diffusion of the O vacancy along the (-101) twin boundary in monoclinic HfO2, Q = 0 / DD-PBE0 (remark: the same calculation in r2SCAN missed its lab check; not relaxed in its magnetic state) / ΔE_m ([010]): 2.23 eV / migration barrier along the easiest direction, referenced to bulk: -0.11 eV / migration barrier in the easiest direction minus the bulk's, plus the segregation energy: -0.27 eV
amorphous indium gallium oxide with an atomic In:Ga ratio of 1:2, O atom (bonded to 2 In and 1 Ga; 3.62 Å from the defect) at an O vacancy (charge 0; the missing O was bonded to 3 In and 1 Ga; nearest metals In at 1.7 Å, Ga at 2.1 Å, In at 2.3 Å, In at 2.4 Å and Ga at 3.0 Å) / LAK on r2SCAN geometries (remark: such values missed their lab check; a learned potential made the glass) / ¹⁷O QCC (C_Q): 4.06 MHz
the reaction Rh(C2H4)2(acac)* → Rh(CH3C(O)CHC(CH2)O)(C2H4)2* + H* on Rh(211) precovered with 7.3 CO per nm², 1.78 nm² cell, acac: acetylacetonate / harmonic transition-state theory on optB88-vdW//rev-vdW-DF2 (remark: the same calculation in rev-vdW-DF2 missed its lab check on clean surfaces' barriers; may be too fast, as any rise to the separated fragments isn't counted) / log10(k_f/s⁻¹) at 200 °C: 4.5 / log10(k_f/s⁻¹) at 300 °C: 5.8 / log10(k_f/s⁻¹) at 400 °C: 6.7 / log10(reaction probability per collision from the gas) at 300 °C, site blocking by the layer ignored: 0.0
initially clean Ge(100)-p(2×2) (asymmetric dimers) with 1.6 F/nm² added, recoil ejection of GeF from the surface, T = 0 K, supercell area 1.28 nm², outward normal recoil of the whole GeF species, with its Ge atom 1.68 Å deeper than the topmost atom and 3 Ge–Ge bonds to the surface / r²SCAN / average Ge–Ge bond distance to the substrate before the kick: 2.48 angstrom / Ge-F bond distance internal to the group, pre-kick: 1.77 angstrom / sum of Bader charges over the group's atoms prior to recoil: -0.05 e
TiI4 + SiCl3 → TiI3 + SiCl3I reaction with all species adsorbed on Si/Ti-terminated Ti5Si3(0001) / rev-vdW-DF2 (remark: this method missed its lab check; the program warned about an electronic state; the barrier may be too low, as DFT didn't follow the whole path) / activation barrier with respect to the separately adsorbed reactants: 1.58 eV
HfZrO4 in Pc, Y on Zr's site next to Y on Zr's site, polar orthorhombic phase, Hf and Zr in alternate (001) planes, charge -1, spin 1/2, about C1 symmetry, nucleus: Hf with 7 O at 2.09 to 2.25 Å, 2.1 Å from the atom with the most spin / r2SCAN on HSE06 geometries (remark: this charge is never the stable one) / N↑ − N↓ in the atom's Voronoi cell: -0.012 electrons
α-cristobalite SiO2(101) surface with 4.9 single silanol groups per nm², band of the Mo-O stretch of O bonded to Mo and Si (mixed with the Si-O stretch of O bonded to Mo and Si; one mode per cell) at the reacting site before the step O-MoCl4* + N2H4 → O-MoCl3(NHNH2)* + HCl (earlier: MoCl5 binds at O-H and loses Cl as HCl), 1.6 nm² per periodic cell / r2SCAN+rVV10 (remark: such values missed their lab check in r2SCAN+rVV10) / band position (harmonic approximation): 958 cm-1
C in Fd-3m, Al–vacancy defect pair (AlC–VC), charge -2, spin 1/2, about C2h symmetry, nucleus: C with 3 C at 1.51 to 1.53 Å and 1 Al at 2.00 Å, 2.72 Å from the atom with the most spin, mean of 2 alike / DD-PBE0 on HSE06 geometries / ¹³C isotropic hyperfine parameter a_iso: -4.56 MHz / anisotropic ¹³C HFC A_aniso (A∥ = A_iso + 2A_aniso): -0.12 MHz / N↑ − N↓ in the atom's Voronoi cell: 0.000 electrons
reaction MoO2(acac)2* → MoO(acac)2* + O* on Mo(110) precovered with 4.6 NH per nm², 1.75 nm² cell, acac: acetylacetonate / harmonic transition-state theory on optB88-vdW//rev-vdW-DF2 (remark: the same calculation in rev-vdW-DF2 missed its lab check on clean surfaces' barriers; the barrier may be too high, as the path starts above the reactants' lowest state; the layer rearranges into a higher form than its reference, and a lower one may exist; may be too fast, as any rise to the separated fragments isn't counted) / log10(k_f/s⁻¹) at 200 °C: 7.6 / log10(k_f/s⁻¹) at 300 °C: 8.6 / log10(k_f/s⁻¹) at 400 °C: 9.3 / log10(reaction probability per collision from the gas) at 300 °C, site blocking by the layer ignored: 0.0
[Zr(C6H5O3)(OH)(H2O)4]²⁺ complex in water, pentagonal bipyramidal, singlet, ligand bound by 1 carbonyl O and 1 phenolic O; ligand, in any protonation state: maltolate / ωB97M-V/SMD//B3LYP-D4 with no outer waters / HOMO level: -8.973 eV / lowest unoccupied molecular orbital (LUMO) energy (state may be diffuse): 0.077 eV / continuum-model energy of solvation: -842.3 kJ/mol / molecular dipole moment referenced to the center of mass: 16.47 D
cubic BAs in F-43m, Cu dopant on a B site, net spin 2 μB at charge 0 and 1 μB at charge -1 / DD-r2SCAN (remark: the spin is unsure; such barriers missed their lab check, and real ones can be far lower) / Marcus-theory energy barrier to hole capture, initial charge -1: 0.37 eV
HfB2 in P6/mmm, F interstitial (F_{i}), p(F2) = 1 bar, compound formation neglected / RPBE on rescaled r2SCAN geometries (remark: not checked against measurements) / log10 of the equilibrium concentration of dissolved F in atoms per host atom at 100 °C: -54.3 / log10 of the equilibrium concentration of dissolved F in atoms per host atom at 400 °C: -32.3 / log10 of the equilibrium concentration of dissolved F in atoms per host atom at 800 °C: -22.0
MoO2Cl2 adsorbate on GaN(0001) with H atop three out of four surface Ga atoms, adsorbed as the whole molecule, 0.95 per square nanometre / HSE06-D3//r2SCAN+rVV10 (remark: not checked against measurements; the slab has an unscreened polarization field; at best metastable, as a reacted form is lower in r2SCAN+rVV10; a bond of the surface opens) / adsorption energy, negative when adsorption is favourable: -1.91 eV
non-crystalline In–Ga–Zn oxide with [In]:[Ga]:[Zn] = 10:1:1, Ga atom (neighbours O at 1.81, 1.81, 1.91 and 2.00 Å; nearest metal In at 2.85 Å; 2.14 Å from the defect) at an O vacancy (charge +2; the missing O was bonded to 2 In and 1 Ga; nearest metals Ga at 2.1 Å, In at 2.4 Å, In at 2.4 Å, Zn at 2.9 Å and In at 3.5 Å) / r²SCAN (remark: not checked against measurements; a learned potential made the glass; without the cell's charged background, about 0.2 eV higher per unit of positive charge; with the core hole its sign may differ) / initial-state contribution to the Ga 1s binding energy shift from the average over Ga atoms in the defect-free film: 0.41 eV / initial-state Ga 1s core-level binding energy shift relative to the same atom in the defect-free structure: 0.62 eV
polar orthorhombic Hf0.5Zr0.5O2 (S.G. 29, Pca21), 1.56% O site vacancies, uncompensated, (111) layer under equibiaxial strain of 0%, one Hf16Zr16O63 special quasi-random cell, domain-wall-free polarization reversal through the tetragonal phase / HSE06 on r2SCAN+rVV10 geometries (remark: not checked against measurements) / transition-state energy for polarization switching, relative to the initial polar state: 58.0 meV per formula unit
thermal ALD of HfSi on Si-terminated HfSi(210) (axes b < c < a) from HfBr4, then SiHCl3, then H2, doses: 10 Pa for 2 s then 100 Pa for 10 s then 100 Pa for 10 s, with 5 s purges / a mean-field microkinetic model on optB88-vdW//rev-vdW-DF2 (worse than guessing on published processes) (remark: this model missed its lab check; some by-products' volatility is assumed; no growth of HfSi; that may be false, as this functional puts deposition too far uphill) / net Hf loading per cycle at T = 200 °C: 0.00 atoms/nm² / net Si loading per cycle at T = 200 °C: 0.00 atoms/nm² / net Hf loading per cycle at T = 300 °C: 0.00 atoms/nm² / net Si loading per cycle at T = 300 °C: 0.00 atoms/nm² / net Hf loading per cycle at T = 400 °C: 0.00 atoms/nm² / net Si loading per cycle at T = 400 °C: 0.00 atoms/nm²
wurtzite AlN in P63mc, B on Al's site next to interstitial H, net spin 1 μB at charge 0 and 0 μB at charge -1, in a metastable form at charge -1 / HISS + one-dimensional multiphonon theory with HSE06 coupling (remark: one charge is never the lowest (negative U); such values missed their lab check badly, and real capture can be far faster) / direct multiphonon electron capture cross-section at 300 K, charge state 0: 1.9e-14 cm²
h-BN in P6_3/mmc, C–H defect pair (C_{N}–H_{i}), at the measured lattice, charge -1, spin 1/2, about C3v symmetry, nucleus: B with 2 N at 1.45 Å and 1 C at 1.51 Å, 2.16 Å from the atom with the most spin, mean of 3 alike / HSE (remark: this charge is never the stable one; in a test radical the isotropic part was over 25% off the all-electron value) / smallest-magnitude principal value of the ¹¹B hyperfine tensor: 0.44 MHz / boron-11 HFC principal value (second largest in magnitude): -0.66 MHz / largest-magnitude principal value of A(¹¹B): 15.2 MHz / core-polarization contribution to the ¹¹B isotropic hyperfine coupling constant: -6.85 MHz
CF adsorbed on Si(100)-(2×1) with one OH and one H per dimer, all OH on the same side of the row, coverage 0.85 per nm², reacted: its C on 2 Si, inserted into a surface bond, and in the surface 1 Si-Si bond opened / RPBE-D3//r2SCAN+rVV10 (remark: not checked against measurements; the surface is metastable, as it has a lower form; other products may be lower) / E_ads for reactive adsorption from the gas phase (negative if exothermic): -3.27 eV
*N2O → *NO + *N on CH2CHCH2*-precovered Ru(0001), 2.9 CH2CHCH2* nm⁻², slab cell with a surface area of 1.02 nm² / r2SCAN+rVV10//rev-vdW-DF2 (remark: not checked against measurements) / ΔE of reaction with adsorbates at infinite separation: -2.11 eV
V_O in a-In-Ga-O (In:Ga = 1:5), averaged over sites / HSE06 (relaxed in HSE06) (remark: a learned potential made the glass; not checked against measurements; the RPA puts such levels lower in energy) / E_CBM - E(0/+2): 0.15 eV
substitutional Bi on the W site in amorphous Ta40W35Si25, averaged over sites / r²SCAN (remark: not checked against measurements; a learned potential made the glass; only 2 sites gave a value) / site-substitution energy against elemental bulk Bi and W: 3.02 eV
TiN/Al0.67Sc0.33N/TiN stack in short circuit ((0001)-oriented wurtzite film, Ti-terminated (111) electrodes), 8 cation layers, zigzag-chain ordered alloy, rock-salt TiN lattice-matched to the film, abrupt monodomain, interfacial electrode metal plane at the top interface substituted by Pt, polarization directed toward the top interface / PBEsol on r2SCAN+rVV10 geometries (remark: the same calculation in HSE06 missed its lab check; the electrode is strained by up to 5.6%; an electrode reconstructed) / electron Schottky barrier height with polarization pointing away from the interface: 0.50 eV / φ_Bn at the interface where P points from the film into the electrode: 1.99 eV / hole SBH at the interface on the tail side of the polarization vector: 2.38 eV / hole SBH at the interface on the head side of the polarization vector: 0.89 eV
decomposition of chemisorbed or physisorbed SiHI to surface-bound SiI and H on Co/Si-terminated CoSi2(110) / rev-vdW-DF2 / length of the breaking Si-H bond in the transition state: 2.24 angstrom / modulus of the imaginary harmonic frequency of the transition structure on a rigid slab: 317 cm-1 / net atomic Bader charges summed over the adsorbate in the transition state: 0.09 e / ZPE correction to E_a,fwd: -0.04 eV